Simulation summary

## aminated m-HfO2(001) with 3.8 bridging NH2/nm² and 3.8 bridging OH/nm², reaction N-H* + MoO2Cl2 → N-MoO2Cl* + HCl at a full inhibitor layer of aniline (bound by aniline + NH2* → C6H6N* + NH3; 3.8 per nm²), less one molecule per cell,, 1.06 nm² supercell
r2SCAN+rVV10 results
remark: an unconfirmed saddle; the slab has a lower form
Bader charge on the reacting N atom in the transition state: -1.48 e
Bader charge on the reacting H atom in the transition state: 0.37 e
Bader charge on the reacting Mo atom in the transition state: 2.64 e
Bader charge on the reacting Cl atom in the transition state: -0.47 e